Computed values

At the HSE06 on r2SCAN+rVV10 geometries level, an isolated slab with 8 metal-atom layers built from bulk P21/c ZrO2 in the (001) orientation (with 2 × (O replaced by 2 F) on each face per 27 Å² cell) (remark: not checked against measurements) shows a γ_surf (mean of both faces, relative to the crystal and free HF and H2O at 0 K) of -0.97 J/m^2, a relative energy (references: monoclinic P21/c bulk, free HF and free H2O, 0 K) of -204.3 meV per cation, a reaction energy relative to the bare film per O replaced by 2 F, consuming HF and releasing H2O (negative if favorable) of -2.057 eV, an absolute vacuum-level difference between the two surfaces of 0.00 eV and a change in ionization potential relative to the bare film (from the bulk VBM, averaged over both surfaces) of 1.86 eV.
At the PBEsol on r2SCAN+rVV10 geometries level, a free-standing (111) film of 3 cation layers cut from monoclinic (P21/c) HfO2 (bare) (remark: not checked against measurements) shows a γ_surf (mean of both faces) of 1.38 J/m^2, an energy with respect to the bulk monoclinic (P21/c) phase of 699.3 meV per cation and an absolute vacuum-level difference between the two surfaces of 0.00 eV.
At the r2SCAN+rVV10 level, an antipolar Pbca Hf0.5Zr0.5O2 (100) slab in vacuum (6 cation layers) (indexed on a 10.0 × 5.2 × 5.1 Å cell, Hf and Zr in alternate planes, in-plane lattice relaxed, with areas as cut, bare) (remark: not checked against measurements) shows a γ_surf (mean of both faces) of 2.22 J/m^2, an energy with respect to the bulk monoclinic (P21/c) phase of 633.6 meV per cation, an E(parent bulk) − E(monoclinic P21/c bulk) of 21.6 meV per cation and an absolute vacuum-level difference between the two surfaces of 0.00 eV.